PBEsol predicts that Cu8SF6 (R-3) has a Voigt–Reuss–Hill shear modulus of 5.71 GPa, an isotropic Young's modulus in the Voigt–Reuss–Hill (VRH) scheme of 16.67 GPa, a c11 of 85.57 GPa, a c12 of 55.96 GPa, a c13 of 64.32 GPa and a c33 of 74.30 GPa.

MACE-MPA-0 (machine-learned potential) predicts that BaNRu (P4_2/mmc, No. 131) has a Voigt–Reuss–Hill shear modulus of 24.65 GPa, an isotropic Young's modulus in the Voigt–Reuss–Hill (VRH) scheme of 65.17 GPa, a c11 of 161.4 GPa, a c12 of 33.19 GPa, a c13 of 33.95 GPa and a c33 of 68.17 GPa.